compound & symmetry & system & functional & DOS within ~0.4 eV of E$_{F}$ [states/eV per atom] \\
\hline
Hf2ZrNi2Si3 & C2/m & Ga substituting for Si (next to 1 Hf, 3 Ni, 1 Si and 4 Zr), 16.7% Ga & r2SCAN+rVV10 & 0.556 \\